DFT results

| Compound | Method | Remark | E_m of the Co–vacancy complex on Cu sites, ∥ [001] [eV] | E_m of the Co–vacancy complex on Cu sites, ∥ [1-20] [eV] | Co interstitial(cy) migration barrier along [001] [eV] | Co interstitial(cy) migration barrier along [1-20] [eV] |
|---|---|---|---|---|---|---|
| Co diffusion along the Σ5 (210)[001] symmetric tilt grain boundary in fcc Cu | r2SCAN | this method missed its lab check | 0.43 | 0.43 | 0.71 | 0.95 |